{"compound": "Ta2BeCo3", "space_group": "R-3m", "method": "PBEsol+DMFT", "largest lasting moment of a d shell in the paramagnet [μB]": 0.136, "largest instantaneous moment of a d shell [μB]": 1.444, "mass enhancement of the quasiparticles": 1.218}
{"compound": "trigonal ZnNbF6", "space_group": "P312", "method": "PBEsol+DMFT", "largest lasting moment of a d shell in the paramagnet [μB]": 0.933, "largest instantaneous moment of a d shell [μB]": 1.327}
{"compound": "orthorhombic MgMnPt2", "space_group": "Pmmm", "system": "+0.75% uniaxial strain along [110]", "method": "PBEsol+DMFT", "largest lasting moment of a d shell in the paramagnet [μB]": 3.962, "largest instantaneous moment of a d shell [μB]": 4.053}
{"compound": "cubic RuCu3", "space_group": "Pm-3m", "method": "PBEsol+DMFT", "largest lasting moment of a d shell in the paramagnet [μB]": 0.306, "largest instantaneous moment of a d shell [μB]": 1.517, "mass enhancement of the quasiparticles": 1.211}
{"compound": "CoGaS", "space_group": "Pmn21", "system": "on the lattice of IrGaS", "method": "PBEsol+DMFT", "largest lasting moment of a d shell in the paramagnet [μB]": 0.340, "largest instantaneous moment of a d shell [μB]": 1.473, "mass enhancement of the quasiparticles": 1.455}
{"compound": "trigonal Ta2ZrV2N5", "space_group": "P3m1", "system": "on the lattice of Ta2NbV2N5", "method": "PBEsol+DMFT", "largest lasting moment of a d shell in the paramagnet [μB]": 0.082, "largest instantaneous moment of a d shell [μB]": 1.679, "mass enhancement of the quasiparticles": 1.068}
{"compound": "tetragonal Ti2GeSi3", "space_group": "P4/mmm", "system": "on the lattice of W2GeSi3", "method": "PBEsol+DMFT", "largest lasting moment of a d shell in the paramagnet [μB]": 0.195, "largest instantaneous moment of a d shell [μB]": 1.649, "mass enhancement of the quasiparticles": 1.120}
{"compound": "rhombohedral Ni3Se4O2", "space_group": "R3", "method": "PBEsol+DMFT", "largest lasting moment of a d shell in the paramagnet [μB]": 0.159, "largest instantaneous moment of a d shell [μB]": 1.050, "mass enhancement of the quasiparticles": 1.394}
{"compound": "monoclinic AgIn2NiBiSb", "space_group": "C2", "system": "at 4 GPa", "method": "PBEsol+DMFT", "largest lasting moment of a d shell in the paramagnet [μB]": 0.045, "largest instantaneous moment of a d shell [μB]": 0.957, "mass enhancement of the quasiparticles": 1.116}
{"compound": "monoclinic Hf2Nb7", "space_group": "C2/m", "method": "PBEsol+DMFT", "largest lasting moment of a d shell in the paramagnet [μB]": 0.160, "largest instantaneous moment of a d shell [μB]": 1.755, "mass enhancement of the quasiparticles": 1.105}
{"compound": "triclinic CuSeO3", "space_group": "P-1", "method": "PBEsol+DMFT", "remark": "not the ground state", "largest lasting moment of a d shell in the paramagnet [μB]": 0.913, "largest instantaneous moment of a d shell [μB]": 0.967}
{"compound": "ScNbCo4", "space_group": "F-43m", "system": "+2% biaxial strain in the (110) plane", "method": "PBEsol+DMFT", "largest lasting moment of a d shell in the paramagnet [μB]": 0.271, "largest instantaneous moment of a d shell [μB]": 1.778, "mass enhancement of the quasiparticles": 1.456}
{"compound": "hexagonal RbVBr3", "space_group": "P6_3/mmc", "method": "PBEsol+DMFT", "remark": "not the ground state", "largest lasting moment of a d shell in the paramagnet [μB]": 2.966, "largest instantaneous moment of a d shell [μB]": 3.051}
{"compound": "tetragonal Sc3MoRu2", "space_group": "P4/mmm", "method": "PBEsol+DMFT", "largest lasting moment of a d shell in the paramagnet [μB]": 0.486, "largest instantaneous moment of a d shell [μB]": 1.936, "mass enhancement of the quasiparticles": 1.199}
{"compound": "rhombohedral Nb2W3Al", "space_group": "R-3m", "method": "PBEsol+DMFT", "largest lasting moment of a d shell in the paramagnet [μB]": 0.084, "largest instantaneous moment of a d shell [μB]": 1.733, "mass enhancement of the quasiparticles": 1.050}
{"compound": "B20 RuGe", "method": "PBEsol+DMFT", "largest lasting moment of a d shell in the paramagnet [μB]": 0.096, "largest instantaneous moment of a d shell [μB]": 1.466}